First-principles data

crystal, symmetry, method, average of the 3 shortest interatomic distances from the Al site [Å]
Sr2CoAl2O6, C2/m, DFT (r2SCAN), 1.696